When the (10-10) surface of YNiIn (P-62m) (ending in Y over Ni) is calculated with r2SCAN, the vacuum work function is 3.3 eV.
We ran r2SCAN on a lanthanum nickel carbide(100) slab (Amm2, orthorhombic) (terminated by a half layer of La, with NiC₂ beneath) and found that its vacuum work function is 2.5 eV.
When a C15 LaPt₂(111) slab (Fd3̄m, cubic) (Pt-terminated, with La beneath) is calculated with r2SCAN, the vacuum work function is 3.8 eV.
We ran r2SCAN on a TaNbSi₂As₂(100) slab (P4mm, tetragonal) (terminated by a half layer of TaSiAs, with NbSiAs beneath) and found that its vacuum work function is 4.7 eV.
When the (001) surface of SrAu3Ge (P4/nmm) (ending in Au over 2 Sr) is calculated with r2SCAN, the vacuum work function is 3.7 eV.
When a Zr₅Sb₃(001) slab (Pnma, orthorhombic) (terminated by 2 Sb, with Zr beneath) is calculated with r2SCAN, the vacuum work function is 4.1 eV.
When the (110) surface of Nb5Mn4P4 (I4/m) (ending in half a plane of Nb over Nb and P) is calculated with r2SCAN, the vacuum work function is 3.5 eV.
When a LaPt₂In₇(103) slab (I4/mmm, tetragonal) (In-terminated, with In, In and Pt beneath) is calculated with r2SCAN, the vacuum work function is 4.2 eV.